First-principles data

## fcc platinum, diffusion of the Mo_Pt-V_Pt complex
DFT (r2SCAN) results
migration barrier (in all three dimensions): 2.65 eV
top of the highest hop in which the guest moves: 2.65 eV
activation energy of diffusion: 3.14 eV
vacancy formation energy: 0.58 eV
solute-vacancy binding energy (positive if they attract): 0.09 eV

## GaAs (F-43m), P migration by the vacancy mechanism, zinc-blende, on As's site, paired with a vacancy of As, charge -1
DFT (r2SCAN) results
migration barrier (in all three dimensions): 2.37 eV
top of the highest hop in which the guest moves: 2.37 eV

## monoclinic hafnium oxide, interstitial Au (Auᵢ) diffusion, q = +3
hybrid DFT (HSE06) results
migration barrier (in all three dimensions): 3.87 eV

## rock-salt magnesium oxide, diffusion of the Ti_Mg-V_Mg complex, q = 0
hybrid DFT (HSE06) results
migration barrier (in all three dimensions): 3.06 eV
top of the highest hop in which the guest moves: 3.06 eV